According to DFT-PBEsol, B1 sodium chloride (-3% uniaxial strain along [111]) has an elastic strain energy of 2.231 meV per atom and a uniaxial stress (+ tensile, − compressive) of -0.894 GPa.
At the rigid-ion Morse (force field) level, ZrGeO4 (R-3m) (+3.6% shear strain between [1-100] and [0001]) shows an elastic strain energy of 1.390 meV per atom and a stress in shear of 0.468 GPa.